DFT results

## B₂NP (P4̄m2, No. 115), biaxially strained by -2% in the (001) plane
DFT (r2SCAN) results
remark: without LO-TO splitting
top zone-centre optical mode: 946 cm⁻¹

## cadmium mercury selenide Cd₂HgSe₃ (Cc, No. 9), biaxially strained by +1.5% in the (001) plane
optPBE-vdW results
min. optical phonon freq. at Γ (imag. as negative): 22.24 cm⁻¹